DFT-HSE06 predicts that RbCaIn2P3 (P42/mmc) has a computed E_g of 1.09 eV.
DFT-HSE06 predicts that BaNiS2 (P4/nmm, #129) has a computed E_g of 0.82 eV.
DFT-HSE06 gives CdInIrS4 (Imma, #74) a computed E_g of 1.53 eV.
r²SCAN+rVV10 gives Ba3(BO3)P (P63/mmc, #194) a computed E_g of 1.68 eV.